Computed values

At the PBE level, AlB2Ga3P6 (Cm) shows a ρ of 3.510 g cm⁻³, an average nearest-neighbour interatomic distance of 2.143 Å, a cell parameter a of 6.342 Å, a lattice parameter b of 11.00 Å, a c of 6.374 Å and a ∠(a, c) of the conventional cell of 109.3 degrees.
At the PBE level, Cs2H6SnO6 (R-3) shows a ρ of 3.957 g cm⁻³, an average nearest-neighbour interatomic distance of 1.326 Å, a cell parameter a of 7.431 Å and a mean bond length at the Cs site for 6-fold coordination of 3.010 Å.
At the r2SCAN+D3(BJ) level, I4Mo2P4ReW (Pm) shows a ρ of 7.386 g cm⁻³, an average nearest-neighbour interatomic distance of 2.501 Å, a cell parameter a of 6.168 Å, a lattice parameter b of 3.442 Å, a c of 12.64 Å and a ∠(a, c) of the conventional cell of 90.38 degrees.
At the PBE level, BeTi3 (Immm) shows a ρ of 4.195 g cm⁻³, an average nearest-neighbour interatomic distance of 2.535 Å, a cell parameter a of 2.977 Å, a lattice parameter b of 4.413 Å, a c of 9.196 Å and a mean bond length at the Be site for 12-fold coordination of 2.783 Å.
According to r2SCAN, SnGeSi4O12 (C2) has a ρ of 3.394 g cm⁻³, an average nearest-neighbour interatomic distance of 1.642 Å, a cell parameter a of 14.20 Å, a lattice parameter b of 4.864 Å, a c of 8.989 Å and a ∠(a, c) of the conventional cell of 128.6 degrees.
According to PBE, AlGa4In3O12 (R3) has a ρ of 6.362 g cm⁻³, an average nearest-neighbour interatomic distance of 1.977 Å, a cell parameter a of 5.215 Å, a c of 28.00 Å, a mean bond length at the Al site for 6-fold coordination of 1.987 Å and a mean bond length at the In site for 6-fold coordination of 2.204 Å.
At the PBEsol level, Ta3As2P (Cmcm) shows a ρ of 12.16 g cm⁻³, an average nearest-neighbour interatomic distance of 2.553 Å, a cell parameter a of 9.984 Å, a lattice parameter b of 5.748 Å, a c of 6.888 Å and a mean bond length at the As site for 6-fold coordination of 2.601 Å.
According to PBEsol, ordered In0.5Ga0.5P (Pmn21) has a ρ of 4.528 g cm⁻³, an average nearest-neighbour interatomic distance of 2.396 Å, a cell parameter a of 3.989 Å, a lattice parameter b of 8.020 Å, a c of 5.650 Å and a mean bond length at the Ga site for 4-fold coordination of 2.375 Å.
At the PBE level, Co4SiGe3 (R3) shows a ρ of 8.296 g cm⁻³, an average nearest-neighbour interatomic distance of 2.349 Å, a cell parameter a of 6.505 Å, a c of 7.894 Å, a mean bond length at the Si site for 13-fold coordination of 2.626 Å and a mean bond length at the Ge site for 13-fold coordination of 2.641 Å.
At the PBEsol level, CoPd3Si4TiV3 (Pm) shows a ρ of 7.168 g cm⁻³, an average nearest-neighbour interatomic distance of 2.387 Å, a cell parameter a of 6.104 Å, a lattice parameter b of 3.666 Å, a c of 7.156 Å and a ∠(a, c) of the conventional cell of 90.13 degrees.
According to PBE, Co2S4Zn (Fd-3m) has a ρ of 4.632 g cm⁻³, an average nearest-neighbour interatomic distance of 2.277 Å, a cell parameter a of 9.631 Å and a mean bond length at the Zn site for 4-fold coordination of 2.351 Å.
According to PBE, Ba3O12Sn4Sr (P-42m) has a ρ of 6.734 g cm⁻³, an average nearest-neighbour interatomic distance of 2.223 Å, a cell parameter a of 5.859 Å, a c of 8.380 Å, a mean bond length at the Sr site for 8-fold coordination of 2.812 Å and a mean bond length at the Ba site for 8-fold coordination of 2.856 Å.